Computed values

Formula  Case  Method  Remark  Result
non-crystalline In-Ga oxide of metal composition In:Ga = 1:1  O atom (neighbours Ga at 1.88 Å (which has 5 O), Ga at 2.02 Å (5 O), In at 2.20 Å (6 O), In at 2.23 Å (5 O)), defect-free quenched configuration #2, spectral broadening 1 eV, measured ZnO peak used as the energy calibration standard  r2SCAN with a full core hole  such values missed their lab check; a learned potential made the glass  onset of the O K-edge absorption (where the cross-section reaches 0.25 Mb) 532.53 eV; centroid of the O K-edge absorption (over 528 to 548 eV) 538.59 eV; peak energy of the O K-edge absorption (1st of 3 peaks) 534.8 eV; peak energy of the O K-edge absorption (2nd of 3 peaks) 537.5 eV; peak energy of the O K-edge absorption (3rd of 3 peaks) 539.6 eV
non-crystalline In-Zn oxide of metal composition In:Zn = 1:1  O atom (neighbours Zn at 1.87 Å (which has 4 O), Zn at 2.01 Å (5 O), In at 2.18 Å (6 O), In at 2.18 Å (6 O)), defect-free quenched configuration #3, spectral broadening 1 eV, measured ZnO peak used as the energy calibration standard  r2SCAN with a full core hole  such values missed their lab check; a learned potential made the glass  onset of the O K-edge absorption (where the cross-section reaches 0.25 Mb) 532.10 eV; centroid of the O K-edge absorption (over 528 to 548 eV) 538.40 eV; peak energy of the O K-edge absorption (1st of 2 peaks) 533.9 eV; peak energy of the O K-edge absorption (2nd of 2 peaks) 538.3 eV
amorphous multicomponent oxide with In, Ga and Zn cations in a mole ratio of 1:1:2  O atom (neighbours Zn at 1.94 Å (which has 4 O), Zn at 1.97 Å (4 O), Zn at 1.99 Å (4 O), In at 2.25 Å (6 O)), defect-free quenched configuration #3, spectral broadening 1 eV, measured ZnO peak used as the energy calibration standard  r2SCAN with a full core hole  such values missed their lab check; a learned potential made the glass  onset of the O K-edge absorption (where the cross-section reaches 0.25 Mb) 532.08 eV; centroid of the O K-edge absorption (over 528 to 548 eV) 538.66 eV; peak energy of the O K-edge absorption (1st of 3 peaks) 535.0 eV; peak energy of the O K-edge absorption (2nd of 3 peaks) 537.2 eV; peak energy of the O K-edge absorption (3rd of 3 peaks) 545.7 eV
amorphous InGaZnO4 cooled from the melt at 3 K/ps  O atom (neighbours Ga at 1.83 Å (which has 4 O), Zn at 1.89 Å (4 O), Ga at 2.00 Å (4 O), In at 2.65 Å (6 O); 2.06 Å from the defect) at an O vacancy (charge +2; the missing O was bonded to 2 Ga and 1 Zn; nearest metals Ga at 1.9 Å, Zn at 1.9 Å, Ga at 2.0 Å, Zn at 3.2 Å and Zn at 3.3 Å), broadening of 1 eV, energy axis shifted so the ZnO peak matches experiment  r2SCAN with a full core hole  such values missed their lab check; a learned potential made the glass  onset of the O K-edge absorption (where the cross-section reaches 0.25 Mb) 532.54 eV; centroid of the O K-edge absorption (over 528 to 548 eV) 538.61 eV; peak energy of the O K-edge absorption (1st of 2 peaks) 534.6 eV; peak energy of the O K-edge absorption (2nd of 2 peaks) 543.9 eV
amorphous multicomponent oxide with In, Ga and Zn cations in a mole ratio of 2:1:1  O atom (neighbours In at 2.11 Å (which has 5 O), In at 2.12 Å (6 O), In at 2.21 Å (5 O), In at 2.32 Å (6 O)), defect-free quenched configuration #4, spectral broadening 1 eV, measured ZnO peak used as the energy calibration standard  r2SCAN with a full core hole  such values missed their lab check; a learned potential made the glass  onset of the O K-edge absorption (where the cross-section reaches 0.25 Mb) 531.55 eV; centroid of the O K-edge absorption (over 528 to 548 eV) 538.14 eV; peak energy of the O K-edge absorption (1st of 3 peaks) 533.1 eV; peak energy of the O K-edge absorption (2nd of 3 peaks) 536.2 eV; peak energy of the O K-edge absorption (3rd of 3 peaks) 540.1 eV
amorphous In-Ga-Zn oxide (In:Ga:Zn = 2:2:1)  O atom (neighbours In at 2.02 Å (which has 5 O), In at 2.06 Å (5 O), In at 2.32 Å (6 O)), defect-free, quenched sample 3, 1 eV broadening, energy scale calibrated to ZnO's measured peak  r2SCAN with a full core hole  such values missed their lab check; a learned potential made the glass  onset of the O K-edge absorption (where the cross-section reaches 0.25 Mb) 530.84 eV; centroid of the O K-edge absorption (over 528 to 548 eV) 538.18 eV; peak energy of the O K-edge absorption (1st of 2 peaks) 532.4 eV; peak energy of the O K-edge absorption (2nd of 2 peaks) 537.1 eV
amorphous multicomponent oxide with In, Ga and Zn cations in a mole ratio of 1:3:2  O atom (of a hydroxyl; neighbours Zn at 2.04 Å (which has 4 O), In at 2.13 Å (5 O), Zn at 2.36 Å (5 O); H at 0.971 Å; 0.97 Å from the defect) at interstitial H (charge +1; as a hydroxyl; nearest metals Zn at 2.4 Å, Zn at 2.5 Å, In at 2.6 Å, Zn at 2.7 Å and Zn at 3.0 Å), broadening of 1 eV, energy axis shifted so the ZnO peak matches experiment  LAK with a full core hole on r2SCAN geometries  such values missed their lab check; a learned potential made the glass  onset of the O K-edge absorption (where the cross-section reaches 0.25 Mb) 533.30 eV; centroid of the O K-edge absorption (over 528 to 548 eV) 539.06 eV; peak energy of the O K-edge absorption (1st of 2 peaks) 535.7 eV; peak energy of the O K-edge absorption (2nd of 2 peaks) 546.9 eV
amorphous multicomponent oxide with In, Ga and Zn cations in a mole ratio of 1:3:6  O atom (neighbours Ga at 1.82 Å (which has 4 O), In at 2.03 Å (5 O), Zn at 2.16 Å (5 O)), defect-free quenched configuration #1, spectral broadening 1 eV, measured ZnO peak used as the energy calibration standard  r2SCAN with a full core hole  such values missed their lab check; a learned potential made the glass  onset of the O K-edge absorption (where the cross-section reaches 0.25 Mb) 531.36 eV; centroid of the O K-edge absorption (over 528 to 548 eV) 538.46 eV; peak energy of the O K-edge absorption (1st of 3 peaks) 535.3 eV; peak energy of the O K-edge absorption (2nd of 3 peaks) 539.7 eV; peak energy of the O K-edge absorption (3rd of 3 peaks) 546.4 eV
amorphous multicomponent oxide with In, Ga and Zn cations in a mole ratio of 10:1:1  O atom (neighbours In at 2.09 Å (which has 5 O), In at 2.13 Å (4 O), Zn at 2.17 Å (4 O), In at 2.39 Å (5 O); 1.39 Å from the defect) at an O vacancy (charge +2; the missing O was bonded to 4 In; nearest metals In at 2.1 Å, In at 2.4 Å, In at 2.6 Å, In at 2.6 Å and Zn at 3.4 Å), broadening of 1 eV, energy axis shifted so the ZnO peak matches experiment  LAK with a full core hole on r2SCAN geometries  such values missed their lab check; a learned potential made the glass  onset of the O K-edge absorption (where the cross-section reaches 0.25 Mb) 531.59 eV; centroid of the O K-edge absorption (over 528 to 548 eV) 537.91 eV; peak energy of the O K-edge absorption (1st of 3 peaks) 532.9 eV; peak energy of the O K-edge absorption (2nd of 3 peaks) 537.7 eV; peak energy of the O K-edge absorption (3rd of 3 peaks) 542.8 eV
amorphous multicomponent oxide with In, Ga and Zn cations in a mole ratio of 4:2:3  O atom (neighbours Ga at 1.82 Å (which has 4 O), Zn at 2.04 Å (3 O), In at 2.10 Å (5 O); 2.38 Å from the defect) at an O vacancy (charge +2; the missing O was bonded to 2 In, 1 Ga and 1 Zn; nearest metals Zn at 1.8 Å, Ga at 2.5 Å, In at 2.6 Å, In at 2.7 Å and Zn at 3.5 Å), broadening of 1 eV, energy axis shifted so the ZnO peak matches experiment  r2SCAN with half a core hole  such values missed their lab check; a learned potential made the glass; the structure isn't a minimum in HSE06  onset of the O K-edge absorption (where the cross-section reaches 0.25 Mb) 531.71 eV; centroid of the O K-edge absorption (over 528 to 548 eV) 538.61 eV; peak energy of the O K-edge absorption (1st of 4 peaks) 533.3 eV; peak energy of the O K-edge absorption (2nd of 4 peaks) 535.2 eV; peak energy of the O K-edge absorption (3rd of 4 peaks) 537.3 eV; peak energy of the O K-edge absorption (4th of 4 peaks) 540.5 eV
amorphous In-Ga oxide (In:Ga = 3:1)  O atom (neighbours In at 2.12 Å (which has 6 O), In at 2.17 Å (5 O), In at 2.26 Å (6 O), In at 2.27 Å (5 O); 2.76 Å from the defect) at an O vacancy (charge +2; the missing O was bonded to 2 In and 1 Ga; nearest metals In at 2.4 Å, In at 2.5 Å, Ga at 3.0 Å, In at 3.2 Å and Ga at 3.4 Å), 1 eV broadening, energy scale calibrated to ZnO's measured peak  r2SCAN with half a core hole  such values missed their lab check; a learned potential made the glass  onset of the O K-edge absorption (where the cross-section reaches 0.25 Mb) 531.19 eV; centroid of the O K-edge absorption (over 528 to 548 eV) 538.30 eV; peak energy of the O K-edge absorption (1st of 2 peaks) 533.2 eV; peak energy of the O K-edge absorption (2nd of 2 peaks) 539.3 eV
amorphous multicomponent oxide with In, Ga and Zn cations in a mole ratio of 1:2:1  O atom (neighbours Ga at 1.83 Å (which has 4 O), Zn at 1.95 Å (4 O), In at 2.21 Å (6 O), Zn at 2.26 Å (4 O); 2.95 Å from the defect) at an O vacancy (charge 0; the missing O was bonded to 1 In, 1 Ga and 1 Zn; nearest metals Ga at 1.6 Å, Zn at 1.8 Å, In at 2.0 Å, Zn at 3.4 Å and Ga at 3.5 Å), broadening of 1 eV, energy axis shifted so the ZnO peak matches experiment  r2SCAN with a full core hole  such values missed their lab check; a learned potential made the glass  onset of the O K-edge absorption (where the cross-section reaches 0.25 Mb) 532.11 eV; centroid of the O K-edge absorption (over 528 to 548 eV) 538.64 eV; peak energy of the O K-edge absorption (1st of 4 peaks) 533.6 eV; peak energy of the O K-edge absorption (2nd of 4 peaks) 535.3 eV; peak energy of the O K-edge absorption (3rd of 4 peaks) 537.7 eV; peak energy of the O K-edge absorption (4th of 4 peaks) 539.5 eV
amorphous multicomponent oxide with In, Ga and Zn cations in a mole ratio of 4:1:1  O atom (neighbours In at 2.05 Å (which has 5 O), In at 2.11 Å (6 O), In at 2.22 Å (6 O)), defect-free quenched configuration #2, spectral broadening 1 eV, measured ZnO peak used as the energy calibration standard  r2SCAN with a full core hole  such values missed their lab check; a learned potential made the glass  onset of the O K-edge absorption (where the cross-section reaches 0.25 Mb) 530.79 eV; centroid of the O K-edge absorption (over 528 to 548 eV) 538.19 eV; peak energy of the O K-edge absorption (1st of 3 peaks) 533.0 eV; peak energy of the O K-edge absorption (2nd of 3 peaks) 539.1 eV; peak energy of the O K-edge absorption (3rd of 3 peaks) 547.1 eV
non-crystalline Ga2O3  O atom (neighbours Ga at 1.82 Å (which has 4 O), Ga at 1.90 Å (5 O), Ga at 1.97 Å (5 O)), defect-free quenched configuration #3, spectral broadening 1 eV, measured ZnO peak used as the energy calibration standard  LAK with a full core hole on r2SCAN geometries  such values missed their lab check; a learned potential made the glass  onset of the O K-edge absorption (where the cross-section reaches 0.25 Mb) 532.61 eV; centroid of the O K-edge absorption (over 528 to 548 eV) 538.87 eV; peak energy of the O K-edge absorption (1st of 3 peaks) 534.9 eV; peak energy of the O K-edge absorption (2nd of 3 peaks) 538.4 eV; peak energy of the O K-edge absorption (3rd of 3 peaks) 541.5 eV
amorphous multicomponent oxide with In, Ga and Zn cations in a mole ratio of 1:1:4  O atom (of a hydroxyl; neighbours Zn at 2.01 Å (which has 4 O), Zn at 2.09 Å (5 O), In at 2.21 Å (6 O); H at 0.974 Å; 0.97 Å from the defect) at interstitial H (charge +1; as a hydroxyl; nearest metals Zn at 2.3 Å, Zn at 2.5 Å, Zn at 2.5 Å, In at 2.6 Å and Ga at 2.7 Å), broadening of 1 eV, energy axis shifted so the ZnO peak matches experiment  r2SCAN with a full core hole  such values missed their lab check; a learned potential made the glass  onset of the O K-edge absorption (where the cross-section reaches 0.25 Mb) 533.77 eV; centroid of the O K-edge absorption (over 528 to 548 eV) 539.49 eV; peak energy of the O K-edge absorption (1st of 2 peaks) 537.1 eV; peak energy of the O K-edge absorption (2nd of 2 peaks) 545.0 eV
non-crystalline In-Zn oxide of metal composition In:Zn = 1:3  O atom (neighbours Zn at 2.00 Å (which has 5 O), In at 2.03 Å (5 O), In at 2.05 Å (4 O); 2.31 Å from the defect) at an O vacancy (charge +2; the missing O was bonded to 2 In and 2 Zn; nearest metals In at 2.1 Å, Zn at 2.6 Å, Zn at 2.6 Å, In at 2.7 Å and Zn at 3.2 Å), broadening of 1 eV, energy axis shifted so the ZnO peak matches experiment  r2SCAN with half a core hole  such values missed their lab check; a learned potential made the glass; includes a lasting rearrangement of the glass  onset of the O K-edge absorption (where the cross-section reaches 0.25 Mb) 530.68 eV; centroid of the O K-edge absorption (over 528 to 548 eV) 538.50 eV; peak energy of the O K-edge absorption (1st of 4 peaks) 532.8 eV; peak energy of the O K-edge absorption (2nd of 4 peaks) 535.1 eV; peak energy of the O K-edge absorption (3rd of 4 peaks) 538.8 eV; peak energy of the O K-edge absorption (4th of 4 peaks) 546.8 eV
amorphous In-Ga-Zn oxide (In:Ga:Zn = 2:1:2)  O atom (neighbours Ga at 1.84 Å (which has 4 O), Ga at 1.88 Å (5 O), In at 2.38 Å (5 O)), defect-free, quenched sample 4, 1 eV broadening, energy scale calibrated to ZnO's measured peak  LAK with a full core hole on r2SCAN geometries  such values missed their lab check; a learned potential made the glass  onset of the O K-edge absorption (where the cross-section reaches 0.25 Mb) 532.33 eV; centroid of the O K-edge absorption (over 528 to 548 eV) 538.32 eV; peak energy of the O K-edge absorption (1st of 2 peaks) 533.8 eV; peak energy of the O K-edge absorption (2nd of 2 peaks) 537.8 eV